Al4Au2Ni3(0 0 1) surface in I4/mmm, slab: large / DFT-r2SCAN / DFT-r2SCAN adsorption energy of atomic fluorine: 0.62 eV
Cu3Sb2Te3(3 1 0) surface in Pmmn, slab: large / DFT-r2SCAN / DFT-r2SCAN adsorption energy of atomic fluorine: -0.51 eV